Calculated properties

formula	space group	case	method	remark	calculated electronic band gap [eV]	measured
ordered Ge$_{0.5}$Si$_{0.5}$	I4/mmm	-	hybrid DFT (HSE06)	-	0.0	Ge0.5Si0.5 (alloy, amorphous): optical gap 1.45 eV (film, hydrogenated a-Si,Ge:H, about 50 at.% Ge, glow discharge, Tauc plot)
MgSrCu$_2$	P6$_3$/mmc	on the lattice of MgLaCu2	hybrid DFT (HSE06)	-	0.0	-
FeB-type HfSi	-	+1% biaxial strain in the (100) plane	HSE12s	-	0.0	-
RbSnAs	R3m	-	mBJ	-	1.0	-
Ruddlesden-Popper Sr$_3$Fe$_2$O$_6$	-	-	hybrid DFT (HSE06)	not the ground state; doubtful	1.3	-
ordered Cs$_{0.5}$Rb$_{0.5}$VN$_2$	F$\bar{4}$3m	-	hybrid DFT (HSE06)	-	1.3	-
B$_4$As$_3$P	P$\bar{4}$3m	-	GFN1-xTB (tight binding)	-	1.4	-
α-As$_2$Te$_3$	-	+1% biaxial strain in the (001) plane	DD-r²SCANH	-	0.6	unstrained As2Te3 (monoclinic, C2/m): band gap 1.0 eV (0 K)
rhombohedral LiIrSe2	R-3m, #166	lattice parameters set to LiIrS2 values	r²SCAN+D3(BJ)	-	0.7	-
BePbN$_2$	I$\bar{4}$2d	-	DD-RSH-CAM+SOC	-	1.2	-
CuSi	Immm	at 10 GPa	DFT (r2SCAN)	-	0.0	-
Cu$_2$Ge$_3$O$_8$	C2/m	-	revPBE0	not the ground state; doubtful: the step to a band edge, which was taken from another method's bands, may not hold here	4.2	-
monoclinic AsFCl2	Cm, #8	at p = 4.5 GPa	HSE06+D3(BJ)	-	4.1	-
BaAu$_2$HfSe$_3$S	P1	-	hybrid DFT (HSE06)	-	1.6	-
TlNbO4	P2/c	-	hybrid DFT (HSE06)	-	3.6	-
AgYAl4	Immm	on the lattice of MgYAl4	SG4	-	0.0	-